Formula  Space group  Case  Functional  Remark  Result
regular Si-N bond in the near-interface region of Si3N4 on the polar surfaces of Al0.25Ga0.75N  -  1.1 Å into the amorphous Si3N4 from interface 2, the N face, (000-1), of Al0.25Ga0.75N against Si3N4, total charge 0, reaction: Si-N + H2 → Si-H + H-N  r2SCAN  one path at one site in one model; the bonds that change differ from those named; not checked against measurements  E_IS relative to neutral site + H2(g) 0.14 eV; transition-state energy relative to the isolated neutral site and gas-phase H2 2.50 eV; energy change from the isolated neutral site and gaseous H2 to the final state 0.32 eV
bare β-Ga2O3(010)  -  ordered monolayer of the thiol C12H26S (R-SH → RS* + H*, R = dodecyl, H* on a surface anion), 1.46 molecules per square nanometre, with 1 in the computational cell  rev-vdW-DF2  this kind of calculation missed its lab check; such tilts were far too large  tail tilt angle θ from the surface normal 80 degrees
clean (100) surface of tungsten  -  one impact of a neutral 25 eV He atom, normal impact, aim point at in-plane distances of 1.18 and 1.79 Å from two outermost-layer W atoms, sample at 0 K, depths referenced to the topmost host atom, negative outward  r2SCAN molecular dynamics  one trajectory, not a mean  net potential-energy increase ΔE_p after 0.4 fs 0.05 eV; net potential-energy increase ΔE_p after 2.3 fs 0.18 eV; net potential-energy increase ΔE_p after 4.1 fs 0.50 eV; net potential-energy increase ΔE_p after 6 fs 1.46 eV; net potential-energy increase ΔE_p after 8 fs 5.63 eV; net potential-energy increase ΔE_p after 10.3 fs 8.11 eV
perovskite cell of 8 SrTiO3 units with co-substitution of 4 Sr by Bi and 4 Ti by Sc  -  one SQS realization, stress-free, space group Cc, pseudocubic lattice axes a ≤ b ≤ c, monodomain at 0 K, mechanically clamped  LDA  the same calculation in r2SCAN+rVV10 missed its lab check; the cell is polar, so this may be a frozen ferroelectric's response; omits the quantum motion that keeps real SrTiO3 non-polar  a-axis relative permittivity between −1 and +1 MV/cm 66.6; induced polarization P_ind (1 MV/cm, E ∥ a, stiffer sense) 5.19 μC/cm²; energy-storage density W at E = 1 MV/cm (E ∥ a, stiffer sense) 2.42 J/cm³; electric-field-induced polarisation at 1 MV/cm along the softer of the ±a directions 6.43 μC/cm²; stored energy density ∫E dP from 0 to 1 MV/cm along a, in the softer sense 3.01 J/cm³
an extra Ga atom in amorphous WO3  -  charge +3, Fermi level at mid-gap, mean over cells' lowest sites  r2SCAN+rVV10 on r2SCAN geometries  not checked against measurements; a learned potential made the glass; the glass settled further in some cells  formation energy in the Ga-rich limit (bulk Ga reference) -5.07 eV; insertion energy relative to an isolated Ga atom -8.10 eV
t-phase Hf0.25Zr0.75O2 (P42/nmc) with 12.5% Al (cation-site basis) and 3.12% compensating O vacancies (O-site basis)  -  no applied stress, one SQS realization with cell contents Zr21Hf7Al4O62  r2SCAN+rVV10  this method missed its lab check; the tetragonal cell is distorted, and is tetragonal only on average  tr(ε^S)/3 (static, relative) 25.5; lowest principal static dielectric constant at constant strain 21.3; intermediate principal low-frequency dielectric constant at constant strain, ionic plus electronic 26.3; largest eigenvalue of the static dielectric tensor at fixed strain 28.9
monoclinic HfO2  -  Mg-on-Hf substitution complexed with a S-on-O substitution (Mg_Hf–S_O), charge 0, on the O site with 3 Hf at 2.04 to 2.14 Å, atom: S with 1 O at 1.70 Å, 3 Hf at 2.50 to 2.65 Å and 1 Mg at 2.66 Å, part of the defect  HSE06 ΔSCF on r2SCAN geometries  such values missed their lab check, which had only other elements  S 2p XPS chemical shift vs. S on the O site (q = 0) 2.60 eV
an O vacancy with added 2 H near the interface of monoclinic HfO2(001) on amorphous SiO2  -  2.5 Å into the monoclinic HfO2 from interface 1  HISS  one site in one model; shallow levels aren't counted; the passivant doesn't stay bonded at the defect; its depth differs with its charge  stable charge q for E_F at the VBM of monoclinic HfO2 4 e; stable charge state at E_F = E_CBM of monoclinic HfO2 -2 e
HfZrO4  Pc  Ta on Hf's site next to interstitial H, polar orthorhombic phase, Hf and Zr in alternate (001) planes, charge -1, spin 1/2, about C1 symmetry, nucleus: Zr with 7 O at 2.03 to 2.27 Å, 3.42 Å from the atom with the most spin  DD-PBE0 on HSE06 geometries  not checked against measurements  ⁹¹Zr quadrupole coupling constant C_Q 26.6 MHz
quartz (O2Si)  P3221, trigonal  Ga-on-Si substitution complexed with a Mg-on-Si substitution (Ga_Si–Mg_Si), most stable configuration of each charge state  r2SCAN  the supercell may bias an open shell's anisotropy; not checked against measurements  strain derivative of the formation energy in charge state 0 under tensile biaxial strain in the (001) plane -61 meV/%; strain derivative of the defect formation energy for uniaxial stress along [100] (tensile strain positive), charge state 0, minimum over defect orientations -47 meV/%; strain derivative of the defect formation energy for uniaxial stress along [100] (tensile strain positive), charge state 0, maximum over defect orientations -2 meV/%
isolated Al adatom on Rh(111) at an A step (square microfacet)  -  -  transition-state theory on RPBE with PBEsol's prefactor  the same calculation in r2SCAN+rVV10 missed its lab check on barriers  intralayer hop rate per path on the terrace, 25 °C 3.3e+09 s⁻¹; intralayer hop rate per path on the terrace, 100 °C 1.4e+10 s⁻¹; intralayer hop rate per path on the terrace, 250 °C 6.9e+10 s⁻¹; intralayer hop rate per path on the terrace, 400 °C 1.7e+11 s⁻¹
atomic Cl on the Si/Ti-terminated C54-TiSi2(131) surface  -  cell axes ordered a < b < c, 1.4 Cl/nm², global-minimum site  rev-vdW-DF2  -  Cl z-coordinate relative to the top atoms of the clean slab (positive towards vacuum) 2.35 angstrom; distance from the chlorine atom to its nearest titanium neighbor 2.23 angstrom; q_Bader(Cl) -0.58 e
HCOO adsorbed on Ru(0001) already carrying 4.9 C2H5 adsorbates per square nanometre  -  slab cell with a surface area of 1.02 nm²  optB88-vdW//rev-vdW-DF2  the same calculation in rev-vdW-DF2 missed its lab check on clean surfaces; the layer has a lower arrangement that the search missed; the search may have missed a lower arrangement of the layer  ΔE_f (vs. H2O(g), CH4(g), H2(g)) 0.33 eV; adsorption energy relative to that on the clean surface (positive = destabilized) -0.20 eV
adsorbed Co monomer on C-modified Cu(111) (¼ ML C)  -  -  RPBE  not checked against measurements; the adatom is metastable, as it's lower once it enters or rearranges the surface; functionals disagree on its spin; the added element's arrangement is assumed  hopping barrier along the easiest diffusion direction 2.034 eV
OH-terminated 4H-SiC(0001), one OH per outermost Si atom  -  ordered monolayer of the aminosilane C15H35NOSi (O-H* + R-SiMe2(NMe2) → O-SiMe2R* + HNMe2, R = 11-hydroxyundecyl)  rev-vdW-DF2  not checked against measurements; on the hexagonally stacked one of this polytype's two terraces; a small difference, which magnifies errors; at one density or more, the reference surface relaxed to a lower form  reaction energy per additional molecule as coverage goes from 2.04 to 2.44 nm⁻² (negative if favourable) -0.8 eV
gas-phase reaction Mo(CH2CHCH2)4 → Mo(CH2CHCH2)3 + CH2CHCH2  -  -  a collision-limit estimate on CCSD(T)//PBE0-D3(BJ) with Lindemann falloff  not checked against measurements; the program warned about an electronic state  upper bound on the rate constant as log10(k/s⁻¹), 300 °C, 100 Pa N2 1.3
reaction HF + Ge(OH)(SiH3)3 → H2O + GeF(SiH3)3 in aqueous solution  -  purely implicit solvation in pure water, undissociated molecules at 1 M  LC-ωPBE-D3(BJ)/SMD//B3LYP-D4  checked against only a few measurements; the continuum hydrates HF too weakly  Gibbs free energy of reaction at 25 °C -30.7 kJ mol⁻¹
HCl adsorbed on Al/Ru-terminated RuAl(110)  -  -  rev-vdW-DF2  -  closest Cl(ads)–Ru(surf) contact 2.58 angstrom; Cl–H bond distance in the adsorbate 1.30 angstrom
a-InGaZnO4 (low density, 4.75 g/cc)  -  Ga atom (with a share of the trapped electrons; neighbours O at 1.85, 1.88 and 1.89 Å; nearest metal Zn at 2.45 Å; 4.6 Å from the defect) at interstitial H (charge -1; as a hydroxyl; nearest metals Zn at 2.6 Å, Zn at 2.7 Å, In at 3.0 Å, Ga at 3.5 Å and In at 3.8 Å)  r2SCAN  such values missed their lab check; a learned potential made the glass; the structure isn't a minimum in HSE06; metals trap two of the electrons, and in HSE06 such forms are almost never as stable as charge +1; includes a lasting rearrangement of the glass  C_Q(⁷¹Ga) -16.1 MHz; quadrupolar asymmetry 0.34
wurtzite ZnO  P63mc  S on O's site, neutral  PBEsol (partly with r2SCAN force constants) + T-matrix  not checked against measurements  lowest resonant phonon-scattering frequency, sharp or broad, from the scattering phase shifts 2.5 THz
GaN  -  Mn-on-Ga substitution complexed with a P-on-N substitution (Mn_Ga–P_N), charge +2, spin 1, about C3v symmetry, nucleus: Mn with 3 N at 1.80 Å and 1 P at 2.16 Å, part of the defect and with the most spin  PBEsol on HSE06 geometries  transition-metal guests' couplings missed their lab check; the orbital term is left out, and may be large  isotropic part of the manganese-55 hyperfine interaction -68.8 MHz; A_aniso(⁵⁵Mn) (A∥ = A_iso + 2A_aniso) 38.4 MHz
Al3Hf  I4/mmm, tetragonal  free-standing [100] nanowire (d = 1.05 nm), D0₂₂ phase, 20 atoms per 1D unit cell, Al15Hf5  r2SCAN  this method missed its lab check on elements' work functions; partly reconstructed from the ideal cut  WF 4.03 eV
amorphous In-Ga oxide (In:Ga = 1:2)  -  Ga atom (bonded to 4 O; to 5 O without the defect; 2.79 Å from the defect) at an O vacancy (charge 0; the missing O was bonded to 1 In and 2 Ga; nearest metals In at 1.7 Å, Ga at 1.8 Å, Ga at 2.8 Å, Ga at 3.1 Å and In at 3.3 Å)  r2SCAN  not checked against measurements; a learned potential made the glass; includes a lasting rearrangement of the glass; with the core hole its sign may differ  initial-state Ga 1s core-level binding energy shift relative to the Ga average in the defect-free film 0.39 eV; initial-state Ga 1s core-level binding energy shift relative to the same atom in the defect-free structure 0.07 eV
Ru-site S at the coincidence interface of RuAl(110) on O-terminated α-quartz SiO2(0001)  -  substitutional on Ru (2.6 Å from the interface plane, one solute per 1.26 nm²), 10:6 commensurate cells, misorientation 0°, SiO2 strains 1.1% and -1%  r2SCAN  not checked against measurements; an idealized interface, with no sites tried inside the SiO2; the partner has distorted; may not be fully relaxed; the host has moments that may be an artifact; the interface was relaxed in a higher electronic state  energy of the segregated solute minus that of the solute on a substitutional site in bulk RuAl -2.70 eV